First-principles data

crystal; space group; case; functional; remark; result
C20H24CuN18O8; P-1, #2; neutral oxygen vacancy (V_O), under O-rich conditions, 2i site with fractional coordinates 0.23, 0.55, 0.92; r2SCAN+rVV10; -; "unrelaxed formation energy 1.65 eV; change of net moment 0.0 μB"
baddeleyite (ZrO2); -; nitrogen–silicon defect pair (N_O–Si_Zr); HSE06; "the host may rearrange around N_O–Si_Zr(+7); N_O–Si_Zr(+7) may not be converged; N_O–Si_Zr(+5) can rearrange into a lower defect; N_O–Si_Zr(+5) may not be converged"; "transition level above valence band (+7/+5) 0.49 eV; transition level below conduction band (+7/+5) 4.72 eV"
CaPtIn; Pnma, #62; (1 0 0) surface plane, outermost layer Ca, subsurface In; r2SCAN; -; outer atoms move out from slab middle (Ca) -0.21 Å
AlN; Fm-3m, #225; carbon incorporated on the nitrogen sublattice (C_N), under the most favorable growth conditions for the defect; r2SCAN with HSE06 band edges; further charges may be stable; "formation energy with Fermi level at valence band top (charge 0) 2.32 eV; formation energy with Fermi level at valence band top (charge -1) 3.40 eV"